Computed values

bare molybdenum(110) versus amorphous SiO2, OH coverage 4.1 nm⁻², initial uptake of MoCl5 after the inhibitor pyrrole (100 Pa; a full layer wherever it stays), precursor at 10 Pa
functional: transition-state theory on optB88-vdW//r2SCAN+rVV10 (no better than guessing on published processes)
remark: r2SCAN+rVV10 missed its lab check on sticking probabilities; first steps on ideal surfaces, not a film's selectivity; one patch of a glass that a learned potential made; the limits are for a further step that takes 1 s or no time; the slab has a lower form; this approach missed its lab check on selectivity; uptake on Mo(110) is rough; uptake on SiO2 is rough
lower bound on log10(r_uptake on Mo(110) / r_uptake on SiO2) at 400 °C: -4.3
lower bound on log10(r_uptake on Mo(110) / r_uptake on SiO2) at 550 °C: -6.1
upper bound on log10 of the uptake-rate ratio, Mo(110) to SiO2, at 400 °C: 0.4
upper bound on log10 of the uptake-rate ratio, Mo(110) to SiO2, at 550 °C: -1.4